DFT results

silver antimonate (R-3c) was studied in DFT-r2SCAN, where its density ρ equals 7.740 g cm⁻³, its average nearest-neighbor distance equals 2.065 Å, its cell parameter a equals 5.514 Å, its length of lattice vector c equals 13.57 Å and its mean distance between the antimony site and the 6 closest atoms equals 2.000 Å. Within DFT-PBEsol, Cd2Se2SnTe (Imm2) is found to have a density ρ of 6.930 g cm⁻³, an average nearest-neighbor distance of 2.872 Å, a cell parameter a of 4.156 Å, a lattice constant b of 5.851 Å, a length of lattice vector c of 12.40 Å and a mean distance between the cadmium site and the 6 closest atoms of 2.911 Å. CrN8W7 (P3m1) was studied in DFT-PBEsol, where its density ρ equals 15.42 g cm⁻³, its average nearest-neighbor distance equals 2.118 Å, its cell parameter a equals 5.642 Å, its length of lattice vector c equals 5.668 Å and its mean distance between the tungsten site and the 6 closest atoms equals 2.166 Å. Within DFT-PBE, CrO2PS2 (Cmmm) is found to have a density ρ of 3.850 g cm⁻³, an average nearest-neighbor distance of 1.953 Å, a cell parameter a of 6.013 Å, a lattice constant b of 8.030 Å, a length of lattice vector c of 3.200 Å and a mean distance between the phosphorus site and the 2 closest atoms of 1.752 Å. Zn3WN4 (Pm) was studied in DFT-PBEsol, where its density ρ equals 7.295 g cm⁻³ and its average nearest-neighbor distance equals 1.886 Å. NiSi4Ti (P4/mmm) was studied in DFT-PBEsol, where its density ρ equals 4.197 g cm⁻³, its average nearest-neighbor distance equals 2.385 Å, its cell parameter a equals 3.545 Å, its length of lattice vector c equals 6.891 Å and its mean distance between the titanium site and the 8 closest atoms equals 2.612 Å. Ag2Ni (Immm) was studied in DFT-PBEsol, where its density ρ equals 10.47 g cm⁻³, its average nearest-neighbor distance equals 2.688 Å, its cell parameter a equals 2.769 Å, its lattice constant b equals 3.730 Å, its length of lattice vector c equals 8.423 Å and its mean distance between the silver site and the 12 closest atoms equals 2.744 Å. Within DFT-PBEsol, CFe4OZn4 (Pmmm) is found to have a density ρ of 7.035 g cm⁻³, an average nearest-neighbor distance of 2.098 Å, a cell parameter a of 3.825 Å, a lattice constant b of 3.873 Å, a length of lattice vector c of 8.172 Å and a mean distance between the zinc site and the 2 closest atoms of 1.984 Å.